Relaxed structures from a DFT study of Ar on W's site at the 1/2⟨111⟩ 71° mixed dislocation in W (Im-3m)

They can include metastable forms and reference structures, such as a clean host or a free molecule. Learned potentials proposed many of the starting structures, and made any amorphous part.

The defect in the dipole's cell (ArW608), relaxed in PBEsol with the first 420 atoms held:
609
Lattice="37.532 0 -0.4553 1.2473 31.2353 0.4388 0 0 8.1959" pbc="T T T"
W 36.922 8.81 -0.157
W 33.022 10.916 -0.154
W 36.726 13.341 -0.213
W 33.29 2.059 -0.055
W 29.279 4.149 -0.1
W 21.42 4.219 -0.142
W 37.208 4.397 -0.07
W 25.363 6.362 -0.116
W 33.159 6.452 -0.11
W 17.566 6.561 -0.118
W 29.231 8.595 -0.12
W 21.526 8.669 -0.101
W 25.385 10.83 -0.106
W 17.797 11.057 -0.054
W 29.192 13.066 -0.135
W 21.614 13.177 -0.065
W 37.399 0.061 0.01
W 13.908 8.953 -0.039
W 6.756 9.249 0.12
W 10.371 11.446 0.058
W 6.653 13.708 0.131
W 2.994 11.273 0.212
W 3.523 6.744 0.343
W 3.838 2.419 0.469
W 7.911 0.322 0.568
W 7.907 4.784 0.565
W 15.943 0.062 0.672
W 11.978 2.424 0.666
W 35.546 11.012 0.735
W 35.432 15.554 0.689
W 24.043 4.155 0.781
W 31.907 4.207 0.823
W 16.131 4.413 0.751
W 27.957 6.356 0.797
W 20.171 6.474 0.792
W 35.771 6.537 0.798
W 12.288 6.76 0.789
W 24.091 8.611 0.802
W 31.803 8.641 0.783
W 16.423 8.842 0.838
W 27.934 10.818 0.79
W 20.313 10.959 0.836
W 24.13 13.098 0.822
W 31.718 13.124 0.751
W 35.968 2.169 0.872
W 12.826 11.303 0.92
W 16.62 13.393 0.892
W 16.709 17.959 0.935
W 9.076 9.259 1.008
W 9.16 13.718 0.997
W 12.926 15.843 0.955
W 9.161 18.182 1.005
W 5.337 20.39 1.029
W 12.977 20.359 0.983
W 1.452 22.523 1.033
W 9.16 22.655 1.008
W 13.052 24.835 1.013
W 5.264 24.85 1.003
W 1.271 26.945 0.972
W 9.16 27.111 1.008
W 5.193 29.272 0.968
W 13.122 29.267 1.047
W 5.451 11.428 1.072
W 1.678 13.475 1.123
W 5.385 15.907 1.051
W 1.591 18.018 1.079
W 1.912 8.925 1.174
W 2.36 4.516 1.311
W 6.277 6.861 1.318
W 2.561 0.18 1.399
W 6.558 2.53 1.437
W 37.383 29.07 1.386
W 10.575 0.283 1.526
W 37.806 20.226 1.523
W 37.581 24.701 1.46
W 14.682 2.297 1.61
W 10.719 4.663 1.593
W 34.229 13.221 1.635
W 37.92 15.684 1.569
W 26.66 4.128 1.707
W 18.784 4.309 1.671
W 34.549 4.293 1.742
W 22.768 6.404 1.702
W 30.556 6.389 1.712
W 14.949 6.658 1.708
W 26.66 8.584 1.707
W 18.968 8.748 1.732
W 34.368 8.715 1.682
W 30.483 10.849 1.685
W 22.843 10.88 1.731
W 26.659 13.057 1.709
W 11.452 9.096 1.848
W 15.3 11.17 1.795
W 19.111 13.28 1.779
W 15.421 15.735 1.838
W 7.911 11.514 1.931
W 11.654 13.638 1.864
W 7.902 15.95 1.929
W 11.69 18.141 1.892
W 15.507 20.279 1.878
W 7.886 20.421 1.924
W 4.017 22.598 1.932
W 11.729 22.629 1.912
W 15.649 24.765 1.923
W 7.863 24.883 1.917
W 3.912 27.032 1.891
W 11.777 27.084 1.933
W 7.839 29.327 1.903
W 4.376 9.074 2.019
W 4.16 13.613 1.998
W 4.102 18.114 1.963
W 15.78 29.173 1.978
W 0.517 11.131 2.072
W 0.861 6.637 2.158
W 35.952 31.177 2.249
W 5.245 0.282 2.342
W 1.129 2.289 2.257
W 5.096 4.655 2.27
W 9.261 2.533 2.429
W 13.256 0.18 2.469
W 17.369 2.176 2.541
W 9.531 6.867 2.54
W 36.726 13.341 2.519
W 36.627 17.897 2.471
W 29.279 4.149 2.632
W 21.42 4.219 2.59
W 13.451 4.529 2.555
W 25.363 6.362 2.616
W 33.159 6.452 2.622
W 17.566 6.561 2.614
W 29.231 8.595 2.612
W 21.526 8.669 2.631
W 36.922 8.81 2.575
W 25.385 10.83 2.626
W 33.022 10.916 2.578
W 29.192 13.066 2.597
W 37.399 0.061 2.742
W 33.29 2.059 2.677
W 37.208 4.397 2.662
W 13.908 8.953 2.693
W 17.797 11.057 2.678
W 21.614 13.177 2.667
W 14.137 13.515 2.74
W 17.91 15.619 2.723
W 10.371 11.446 2.79
W 10.42 15.925 2.807
W 14.206 18.062 2.78
W 6.628 18.173 2.849
W 10.435 20.409 2.82
W 6.588 22.644 2.835
W 14.294 22.57 2.815
W 2.66 24.786 2.824
W 10.456 24.877 2.831
W 6.541 27.09 2.815
W 2.529 29.18 2.769
W 10.478 29.326 2.844
W 6.756 9.249 2.852
W 2.994 11.273 2.944
W 6.653 13.708 2.863
W 2.88 15.809 2.904
W 2.798 20.323 2.869
W 14.401 27.02 2.856
W 3.523 6.744 3.075
W 3.838 2.419 3.201
W 7.911 0.322 3.3
W 7.907 4.784 3.297
W 15.943 0.062 3.404
W 11.978 2.424 3.398
W 35.432 15.554 3.421
W 24.043 4.155 3.513
W 16.131 4.413 3.483
W 27.957 6.356 3.529
W 20.171 6.474 3.524
W 35.771 6.537 3.53
W 12.288 6.76 3.521
W 24.091 8.611 3.534
W 31.803 8.641 3.515
W 27.934 10.818 3.522
W 35.546 11.012 3.467
W 31.718 13.124 3.483
W 35.968 2.169 3.604
W 31.907 4.207 3.555
W 16.423 8.842 3.57
W 20.313 10.959 3.568
W 24.13 13.098 3.554
W 16.62 13.393 3.624
W 9.076 9.259 3.741
W 12.826 11.303 3.652
W 9.16 13.718 3.729
W 12.926 15.843 3.687
W 16.709 17.959 3.667
W 9.161 18.182 3.737
W 12.977 20.359 3.715
W 9.16 22.655 3.74
W 13.052 24.835 3.745
W 5.264 24.85 3.735
W 1.271 26.945 3.704
W 9.16 27.111 3.74
W 5.193 29.272 3.7
W 5.451 11.428 3.804
W 5.385 15.907 3.783
W 1.591 18.018 3.811
W 5.337 20.39 3.761
W 1.452 22.523 3.765
W 13.122 29.267 3.779
W 1.912 8.925 3.906
W 1.678 13.475 3.855
W 2.36 4.516 4.043
W 6.277 6.861 4.05
W 2.561 0.18 4.131
W 37.383 29.07 4.118
W 6.558 2.53 4.169
W 37.581 24.701 4.192
W 10.576 0.283 4.258
W 14.682 2.297 4.342
W 10.719 4.663 4.325
W 37.92 15.684 4.301
W 37.806 20.226 4.255
W 26.66 4.128 4.439
W 18.784 4.309 4.403
W 22.768 6.404 4.434
W 30.556 6.389 4.444
W 14.949 6.658 4.44
W 26.66 8.584 4.439
W 34.368 8.715 4.414
W 30.483 10.849 4.417
W 26.659 13.057 4.441
W 34.229 13.221 4.367
W 34.549 4.293 4.474
W 18.968 8.748 4.464
W 22.843 10.88 4.463
W 15.3 11.17 4.526
W 19.111 13.28 4.511
W 11.452 9.096 4.58
W 11.655 13.638 4.596
W 15.421 15.735 4.57
W 11.69 18.141 4.624
W 15.507 20.279 4.61
W 11.729 22.629 4.644
W 7.863 24.883 4.649
W 3.912 27.032 4.623
W 7.839 29.327 4.635
W 7.911 11.514 4.663
W 4.16 13.613 4.73
W 7.902 15.95 4.661
W 4.102 18.114 4.695
W 7.886 20.421 4.656
W 4.017 22.598 4.664
W 15.649 24.765 4.655
W 11.777 27.084 4.665
W 15.78 29.173 4.71
W 4.376 9.074 4.751
W 0.517 11.131 4.804
W 0.861 6.637 4.89
W 1.129 2.289 4.989
W 5.096 4.655 5.002
W 35.952 31.177 4.981
W 5.245 0.282 5.074
W 13.256 0.18 5.201
W 9.261 2.533 5.161
W 36.627 17.897 5.203
W 17.369 2.176 5.273
W 21.42 4.219 5.322
W 13.451 4.529 5.287
W 25.363 6.362 5.348
W 17.566 6.561 5.346
W 9.53 6.866 5.272
W 29.231 8.595 5.344
W 36.922 8.81 5.307
W 33.022 10.916 5.31
W 29.192 13.066 5.329
W 36.726 13.341 5.251
W 33.29 2.059 5.409
W 29.279 4.149 5.364
W 37.207 4.397 5.394
W 33.159 6.452 5.354
W 21.526 8.669 5.363
W 13.908 8.953 5.425
W 25.385 10.83 5.358
W 17.797 11.057 5.41
W 21.614 13.177 5.399
W 37.399 0.061 5.474
W 10.371 11.446 5.522
W 14.137 13.515 5.472
W 17.91 15.619 5.455
W 10.42 15.925 5.539
W 14.206 18.062 5.511
W 14.294 22.57 5.547
W 6.541 27.09 5.547
W 2.529 29.18 5.501
W 6.756 9.249 5.584
W 6.653 13.708 5.595
W 2.88 15.809 5.636
W 6.628 18.173 5.581
W 2.798 20.323 5.601
W 10.435 20.409 5.552
W 6.588 22.644 5.567
W 2.66 24.786 5.556
W 10.456 24.877 5.563
W 14.401 27.02 5.588
W 10.478 29.326 5.576
W 2.994 11.273 5.676
W 3.523 6.744 5.807
W 3.838 2.419 5.933
W 7.911 0.322 6.032
W 7.907 4.784 6.029
W 15.943 0.062 6.136
W 11.978 2.424 6.13
W 24.043 4.155 6.245
W 16.131 4.413 6.215
W 31.803 8.641 6.246
W 35.546 11.012 6.199
W 31.718 13.124 6.215
W 35.432 15.554 6.153
W 35.968 2.169 6.336
W 31.907 4.207 6.287
W 27.957 6.356 6.261
W 20.171 6.474 6.256
W 35.771 6.537 6.262
W 12.288 6.76 6.253
W 24.091 8.611 6.266
W 16.423 8.842 6.302
W 27.934 10.818 6.254
W 20.313 10.959 6.3
W 24.13 13.098 6.286
W 12.826 11.303 6.384
W 16.62 13.393 6.356
W 12.926 15.843 6.419
W 16.709 17.959 6.399
W 12.977 20.359 6.447
W 1.271 26.945 6.436
W 5.193 29.272 6.432
W 9.076 9.26 6.472
W 5.451 11.428 6.536
W 9.16 13.718 6.46
W 5.385 15.907 6.515
W 1.591 18.018 6.543
W 9.161 18.182 6.469
W 5.337 20.39 6.493
W 1.452 22.523 6.497
W 9.16 22.655 6.472
W 13.052 24.835 6.477
W 5.264 24.85 6.467
W 9.16 27.111 6.472
W 13.122 29.267 6.511
W 1.912 8.925 6.638
W 1.678 13.475 6.587
W 2.36 4.516 6.775
W 6.277 6.861 6.782
W 2.561 0.18 6.863
W 6.558 2.53 6.901
W 37.581 24.701 6.924
W 37.383 29.07 6.85
W 10.575 0.283 6.99
W 37.92 15.684 7.033
W 37.806 20.226 6.987
W 14.682 2.297 7.074
W 18.784 4.309 7.135
W 10.719 4.663 7.057
W 34.368 8.715 7.146
W 30.483 10.849 7.149
W 34.229 13.221 7.099
W 26.66 4.128 7.171
W 34.549 4.293 7.206
W 22.768 6.404 7.166
W 30.556 6.389 7.176
W 14.949 6.658 7.172
W 26.66 8.584 7.171
W 18.968 8.748 7.196
W 22.843 10.88 7.195
W 26.659 13.057 7.173
W 19.111 13.28 7.243
W 11.452 9.096 7.312
W 15.3 11.17 7.259
W 11.654 13.638 7.328
W 15.421 15.735 7.302
W 15.507 20.279 7.342
W 7.911 11.514 7.395
W 7.902 15.95 7.393
W 4.102 18.114 7.427
W 11.69 18.141 7.356
W 7.886 20.421 7.388
W 4.017 22.598 7.396
W 11.729 22.629 7.376
W 15.649 24.765 7.387
W 7.863 24.883 7.381
W 3.912 27.032 7.355
W 11.777 27.084 7.397
W 15.78 29.173 7.442
W 7.839 29.327 7.367
W 4.376 9.074 7.483
W 0.517 11.131 7.536
W 4.16 13.613 7.462
W 0.861 6.637 7.622
W 1.129 2.289 7.721
W 5.096 4.655 7.734
W 35.952 31.177 7.713
W 5.245 0.282 7.806
W 13.256 0.18 7.933
W 9.261 2.532 7.893
W 36.627 17.897 7.935
W 17.369 2.176 8.005
W 13.451 4.529 8.019
W 9.531 6.866 8.004
W 14.137 13.515 8.204
W 17.91 15.619 8.187
W 14.206 18.062 8.244
W 2.529 29.18 8.234
W 10.42 15.925 8.271
W 6.628 18.173 8.313
W 2.798 20.323 8.333
W 10.435 20.409 8.284
W 6.588 22.644 8.299
W 14.294 22.57 8.279
W 2.66 24.786 8.288
W 10.456 24.877 8.295
W 14.401 27.02 8.32
W 6.541 27.09 8.279
W 10.478 29.326 8.308
W 2.88 15.809 8.368
W 25.342 1.909 -0.127
Ar 26.678 24.238 0.037
W 22.357 26.702 0.15
W 22.568 31.054 0.247
W 26.572 28.673 0.299
W 30.58 30.962 0.376
W 30.78 26.608 0.475
W 34.701 28.958 0.461
W 35.303 20.106 0.64
W 34.977 24.602 0.56
W 20.043 2.064 0.735
W 31.657 17.632 0.714
W 31.448 22.172 0.677
W 27.979 1.912 0.814
W 27.919 15.29 0.783
W 24.16 17.59 0.848
W 27.902 19.726 0.783
W 20.398 15.499 0.875
W 20.507 20.061 0.917
W 24.32 22.11 0.871
W 16.846 22.49 0.981
W 20.845 24.576 1.007
W 17.034 26.932 1.042
W 25.077 26.576 1.125
W 21.136 28.94 1.097
W 25.251 30.941 1.187
W 29.297 28.725 1.307
W 33.265 31.067 1.32
W 29.679 24.379 1.442
W 33.486 26.732 1.412
W 33.913 22.314 1.535
W 34.14 17.764 1.59
W 30.363 19.821 1.641
W 22.702 1.968 1.667
W 30.626 1.97 1.749
W 30.435 15.335 1.662
W 26.657 17.522 1.713
W 26.704 21.942 1.731
W 22.894 15.392 1.756
W 19.197 17.841 1.82
W 22.981 19.927 1.788
W 19.382 22.392 1.874
W 23.489 24.469 1.915
W 19.679 26.828 1.959
W 23.851 28.791 2.031
W 19.878 31.178 2.04
W 27.977 26.486 2.217
W 27.915 30.913 2.155
W 36.153 26.845 2.332
W 32.002 28.837 2.261
W 36.434 22.425 2.415
W 32.33 24.499 2.377
W 32.939 15.432 2.541
W 32.822 19.97 2.498
W 25.342 1.909 2.605
W 25.401 15.311 2.638
W 29.164 17.536 2.58
W 25.434 19.782 2.649
W 29.048 22.018 2.578
W 21.677 17.715 2.703
W 18.017 20.179 2.767
W 21.883 22.278 2.756
W 18.244 24.678 2.829
W 26.251 24.384 2.924
W 22.347 26.705 2.885
W 18.451 29.064 2.903
W 26.579 28.701 3.037
W 22.567 31.056 2.976
W 30.581 30.965 3.114
W 30.772 26.605 3.208
W 34.7 28.958 3.193
W 34.977 24.602 3.29
W 31.657 17.633 3.446
W 35.303 20.106 3.372
W 31.439 22.174 3.411
W 27.979 1.912 3.547
W 20.043 2.063 3.466
W 27.918 15.29 3.515
W 27.903 19.73 3.511
W 20.398 15.5 3.606
W 24.16 17.593 3.579
W 20.508 20.061 3.647
W 24.336 22.138 3.598
W 16.846 22.49 3.713
W 20.85 24.578 3.735
W 25.084 26.588 3.831
W 17.034 26.932 3.774
W 21.137 28.946 3.829
W 25.245 30.948 3.92
W 29.278 28.707 4.035
W 33.485 26.733 4.142
W 33.265 31.067 4.052
W 29.624 24.389 4.164
W 34.141 17.765 4.321
W 33.914 22.312 4.264
W 22.702 1.968 4.4
W 30.435 15.334 4.394
W 26.659 17.52 4.445
W 30.359 19.828 4.371
W 26.716 21.936 4.44
W 30.626 1.97 4.483
W 22.894 15.391 4.488
W 22.979 19.922 4.517
W 19.196 17.841 4.552
W 19.378 22.394 4.606
W 23.484 24.472 4.649
W 19.679 26.826 4.692
W 23.843 28.805 4.775
W 19.878 31.177 4.772
W 27.939 26.425 4.938
W 27.916 30.909 4.891
W 32 28.839 4.993
W 36.434 22.425 5.147
W 32.349 24.497 5.1
W 36.154 26.845 5.064
W 32.824 19.968 5.23
W 25.343 1.908 5.337
W 32.938 15.432 5.273
W 29.166 17.537 5.312
W 29.048 22.027 5.324
W 25.401 15.311 5.369
W 21.677 17.714 5.435
W 25.434 19.78 5.384
W 18.017 20.179 5.499
W 21.881 22.269 5.476
W 26.174 24.303 5.476
W 18.244 24.678 5.562
W 22.35 26.714 5.612
W 18.451 29.064 5.635
W 22.566 31.057 5.708
W 26.562 28.695 5.757
W 30.582 30.966 5.843
W 30.786 26.601 5.925
W 34.701 28.958 5.925
W 34.979 24.601 6.022
W 35.303 20.105 6.104
W 31.452 22.164 6.137
W 20.043 2.064 6.199
W 27.92 15.29 6.247
W 31.658 17.633 6.178
W 27.899 19.735 6.246
W 27.979 1.913 6.279
W 20.398 15.5 6.338
W 24.161 17.591 6.309
W 24.31 22.119 6.325
W 20.506 20.058 6.379
W 16.845 22.49 6.445
W 20.86 24.578 6.469
W 17.033 26.932 6.506
W 25.071 26.565 6.565
W 21.135 28.944 6.562
W 25.25 30.946 6.654
W 29.275 28.696 6.765
W 33.265 31.068 6.785
W 29.755 24.361 6.897
W 33.489 26.732 6.875
W 33.918 22.311 6.997
W 22.701 1.968 7.132
W 30.434 15.334 7.126
W 34.141 17.764 7.054
W 30.36 19.824 7.101
W 30.627 1.971 7.215
W 22.893 15.391 7.22
W 26.659 17.521 7.177
W 26.677 21.961 7.178
W 19.196 17.84 7.285
W 22.975 19.915 7.251
W 19.382 22.392 7.337
W 23.472 24.46 7.373
W 19.683 26.827 7.424
W 23.84 28.809 7.502
W 19.878 31.178 7.505
W 27.91 30.907 7.622
W 28.05 26.505 7.669
W 32.003 28.834 7.724
W 32.354 24.497 7.839
W 36.154 26.845 7.796
W 36.435 22.426 7.879
W 32.938 15.432 8.005
W 29.165 17.536 8.042
W 32.823 19.969 7.964
W 29.065 21.976 8.038
W 25.401 15.311 8.101
W 25.435 19.783 8.106
W 21.678 17.715 8.168
W 18.017 20.179 8.231
W 21.882 22.272 8.214
W 18.247 24.678 8.291
W 18.45 29.065 8.367
